Computed values

Within r2SCAN-D4//ωB97X-D3(BJ), the gas-phase dissociation PdCp2 → PdCp + Cp (remark: not checked against measurements; a ground state's spin is unsure; a structure keeps a stray imaginary mode) is found to have a bond dissociation energy at 0 K of 2.71 eV.
the gas-phase dissociation PtCl2(PMe3) → PtCl(PMe3) + Cl was studied in B2GP-PLYP-D3(BJ)//ωB97X-D3(BJ) (remark: not checked against measurements; includes a large, rough spin-orbit shift), where its bond dissociation energy at 0 K equals 3.54 eV.
Within ωB97M-V//ωB97X-D3(BJ), the gas-phase dissociation PMe2(OiPr) → PMe2 + OiPr (remark: not checked against measurements) is found to have a bond dissociation energy at 0 K of 3.70 eV.
Within B2GP-PLYP-D3(BJ)//ωB97X-D3(BJ), the gas-phase dissociation Nb(iPr)Cl4 → Nb(iPr)Cl3 + Cl (remark: not checked against measurements) is found to have a bond dissociation energy at 0 K of 3.26 eV.
the gas-phase dissociation YCl3(NCMe) → YCl2(NCMe) + Cl (NCMe: acetonitrile) was studied in CCSD(T)//ωB97X-D3(BJ) (remark: not checked against measurements), where its bond dissociation energy at 0 K equals 5.27 eV.
Within ωB97M-V//ωB97X-D3(BJ), the gas-phase dissociation P(NHMe)3 → P(NHMe)2 + NHMe (remark: not checked against measurements) is found to have a bond dissociation energy at 0 K of 3.30 eV.
the gas-phase dissociation MgCp(NCO) → Mg(NCO) + Cp was studied in CCSD(T)//ωB97X-D3(BJ) (remark: not checked against measurements), where its bond dissociation energy at 0 K equals 3.69 eV.
the gas-phase dissociation Se(OH)(OtBu) → Se(OtBu) + OH was studied in CCSD(T)//ωB97X-D3(BJ) (remark: not checked against measurements), where its bond dissociation energy at 0 K equals 2.89 eV.
the gas-phase dissociation WCl5(thf) → WCl5 + THF (thf: tetrahydrofuran) was studied in r2SCAN-D4//ωB97X-D3(BJ) (remark: not checked against measurements), where its bond dissociation energy at 0 K equals 1.05 eV.
Within B2GP-PLYP-D3(BJ)//ωB97X-D3(BJ), the gas-phase dissociation Ir(iPr-amd)(C2H4) → Ir(C2H4) + iPr-amd (iPr-amd: N,N'-diisopropylacetamidinato) (remark: not checked against measurements) is found to have a bond dissociation energy at 0 K of 3.97 eV.
Within ωB97M-V//ωB97X-D3(BJ), the gas-phase dissociation PdMe2(PMe3) → PdMe(PMe3) + CH3 (remark: not checked against measurements) is found to have a bond dissociation energy at 0 K of 1.90 eV.
the gas-phase dissociation PMe2(NHtBu) → PMe(NHtBu) + CH3 was studied in CCSD(T)//ωB97X-D3(BJ) (remark: not checked against measurements), where its bond dissociation energy at 0 K equals 2.94 eV.
the gas-phase dissociation TeMePh → TeMe + Ph was studied in B2GP-PLYP-D3(BJ)//ωB97X-D3(BJ) (remark: not checked against measurements), where its bond dissociation energy at 0 K equals 2.73 eV.
Within B2GP-PLYP-D3(BJ)//ωB97X-D3(BJ), the gas-phase dissociation Si(OMe)3(Me-amd) → Si(OMe)2(Me-amd) + OCH3 (Me-amd: N,N'-dimethylacetamidinato) (remark: not checked against measurements) is found to have a bond dissociation energy at 0 K of 4.75 eV.
Within r2SCAN-D4//ωB97X-D3(BJ), the gas-phase dissociation Se(NEt2)(OH) → Se(NEt2) + OH (remark: not checked against measurements) is found to have a bond dissociation energy at 0 K of 2.44 eV.
Within CCSD(T)//ωB97X-D3(BJ), the gas-phase dissociation TiF4(NCMe) → TiF4 + MeCN (NCMe: acetonitrile) (remark: not checked against measurements; some of this molecule's thresholds have a large triples correction) is found to have a bond dissociation energy at 0 K of 0.58 eV.
the gas-phase dissociation VHEt3 → VHEt2 + C2H5 was studied in r2SCAN-D4//ωB97X-D3(BJ) (remark: not checked against measurements), where its bond dissociation energy at 0 K equals 1.80 eV.
Within ωB97M-V//ωB97X-D3(BJ), gas-phase loss of THF from Fe(CO)3(thf) (thf: tetrahydrofuran) (remark: not checked against measurements) is found to have a bond dissociation energy at 0 K of 1.01 eV.
gas-phase GaH2[N(Si(CH3)3)2] → GaH2 + N(Si(CH3)3)2 (hmds: bis(trimethylsilyl)amido) was studied in r2SCAN-D4//ωB97X-D3(BJ) (remark: not checked against measurements), where its bond dissociation energy at 0 K equals 3.87 eV.
the ZnCl + NC4H8 dissociation channel of the isolated ZnCl(NC4H8) molecule (ligand: pyrrolidino) was studied in CCSD(T)//ωB97X-D3(BJ) (remark: not checked against measurements), where its bond dissociation energy at 0 K equals 3.08 eV.
the gas-phase dissociation AlF3(PMe3) → AlF3 + PMe3 was studied in CCSD(T)//ωB97X-D3(BJ) (remark: not checked against measurements), where its bond dissociation energy at 0 K equals 1.47 eV.
Within ωB97M-V//ωB97X-D3(BJ), the gas-phase dissociation La(NH2)(NMe2)2 → La(NMe2)2 + NH2 (remark: not checked against measurements) is found to have a bond dissociation energy at 0 K of 4.06 eV.
Within B2GP-PLYP-D3(BJ)//ωB97X-D3(BJ), Pt(CO)2·NC5H5 → Pt(CO)2 + NC5H5 (gas phase) (py: pyridine) (remark: not checked against measurements) is found to have a bond dissociation energy at 0 K of 0.72 eV.
Within CCSD(T)//ωB97X-D3(BJ), the unimolecular decomposition of C2F5CH=CH2 to CF3CFCHCH2 + F in the gas phase (parent molecule: 3,3,4,4,4-pentafluoro-1-butene) (remark: not checked against measurements) is found to have a bond dissociation energy at 0 K of 4.46 eV.
the gas-phase dissociation PhCF3 → C7H4F3 (SMILES FC(F)(F)c1[c]cccc1) + H (parent molecule: trifluoromethylbenzene) was studied in CCSD(T)//ωB97X-D3(BJ) (remark: not checked against measurements), where its bond dissociation energy at 0 K equals 4.86 eV.
the gas-phase dissociation CoCp(CO)(NCMe) → Co(CO)(NCMe) + Cp (NCMe: acetonitrile) was studied in r2SCAN-D4//ωB97X-D3(BJ) (remark: not checked against measurements; a ground state's spin is unsure), where its bond dissociation energy at 0 K equals 2.95 eV.
the gas-phase dissociation AsH2(hmds) → AsH2 + hmds (hmds: bis(trimethylsilyl)amido) was studied in PBE0-D3(BJ)//ωB97X-D3(BJ) (remark: not checked against measurements), where its bond dissociation energy at 0 K equals 2.84 eV.
the gas-phase dissociation Hf(allyl)(NMe2)3 → Hf(allyl)(NMe2)2 + NMe2 was studied in ωB97M-V//ωB97X-D3(BJ) (remark: not checked against measurements), where its bond dissociation energy at 0 K equals 3.59 eV.
Within CCSD(T)//ωB97X-D3(BJ), the gas-phase dissociation PGMEA → CH3OCH2CHCH3 + OAc (parent molecule: 1-methoxy-2-propyl acetate) (remark: not checked against measurements) is found to have a bond dissociation energy at 0 K of 3.90 eV.
the gas-phase dissociation Pd(MeCp)(allyl) → Pd(allyl) + MeCp was studied in B2GP-PLYP-D3(BJ)//ωB97X-D3(BJ) (remark: not checked against measurements), where its bond dissociation energy at 0 K equals 3.43 eV.
the gas-phase dissociation Te(NH2)(OtBu) → Te(OtBu) + NH2 was studied in PBE0-D3(BJ)//ωB97X-D3(BJ) (remark: not checked against measurements), where its bond dissociation energy at 0 K equals 2.35 eV.
the SbCl2 + NiPr2 dissociation channel of the isolated SbCl2(NiPr2) molecule was studied in B2GP-PLYP-D3(BJ)//ωB97X-D3(BJ) (remark: not checked against measurements), where its bond dissociation energy at 0 K equals 2.47 eV.